Σ3 (33$\bar{1}$)_1/(1 1 13)_2 ATGB (rotation axis [1$\bar{1}$0]) in diamond-cubic Si
functional: DFT-r2SCAN
maximum interstitial hole radius (hole center to nearest nucleus): 2.60 angstrom

(30$\bar{3}$2)[1$\bar{2}$10] symmetric tilt grain boundary in hcp Os
functional: DFT-r2SCAN
maximum interstitial hole radius (hole center to nearest nucleus): 2.15 angstrom

asymmetric 50.1° grain boundary (2 -3 0)/(-2 8 -7) (Σ39) in fluorite CoSi2
functional: DFT-r2SCAN
remark: a lower structure may exist
distance from the center of the largest interstitial hole to the nearest nucleus: 2.36 angstrom

the Al-rich antiphase boundary on (1 1 1) with displacement vector 1/2[1 -1 1] in CsCl-type RuAl
functional: DFT-r2SCAN
distance from the center of the largest interstitial hole to the nearest nucleus: 1.73 angstrom

the Σ51 (551)[1-10] symmetric tilt grain boundary in fcc Au
functional: DFT-r2SCAN
remark: a lower structure may exist
maximum interstitial hole radius (hole center to nearest nucleus): 2.26 angstrom

(221)/[1$\bar{1}$0] symmetric tilt GB of rutile SnO$_{2}$
functional: DFT-r2SCAN
maximum interstitial hole radius (hole center to nearest nucleus): 2.37 angstrom

the Σ17 (334)[1-10] symmetric tilt grain boundary in rock-salt MgO
functional: DFT-r2SCAN
maximum interstitial hole radius (hole center to nearest nucleus): 2.04 angstrom

the asymmetric 38.8° grain boundary (-8 -11 10)/(16 -5 -2) (Σ95) in fcc Cu
functional: DFT-r2SCAN
distance from the center of the largest interstitial hole to the nearest nucleus: 1.99 angstrom

Σ83 (735)/[11$\bar{2}$] symmetrical tilt grain boundary of face-centered cubic Ag
functional: DFT-r2SCAN
maximum interstitial hole radius (hole center to nearest nucleus): 2.32 angstrom

(50$\bar{5}$1) twin boundary in MoP with the WC structure
functional: DFT-r2SCAN
remark: a lower structure may exist; may depend on the cell's size
maximum interstitial hole radius (hole center to nearest nucleus): 2.09 angstrom

β-Ga$_{2}$O$_{3}$ (110) twin boundary
functional: DFT-r2SCAN
remark: a lower structure may exist
maximum interstitial hole radius (hole center to nearest nucleus): 2.17 angstrom

asymmetric 43.2° grain boundary (5 -8 4)/(-10 -2 1) (Σ35) in fcc Al
functional: DFT-r2SCAN
remark: a lower structure may exist
distance from the center of the largest interstitial hole to the nearest nucleus: 2.18 angstrom